Calculated properties

Ba₂AlSbTe₅ (space group Pnma) by r2SCAN with spin–orbit coupling => valence-band spin splitting 0.00 meV, linear spin-splitting coefficient for holes 0.00 eV Å, CB spin splitting 0.00 meV, CB spin-splitting coefficient α 0.00 eV Å
cerium thulium nitride (CeTm₄N₅) (space group I4/m) by HSE06 (remark: 4f levels left out) => calculated band gap 0.0 eV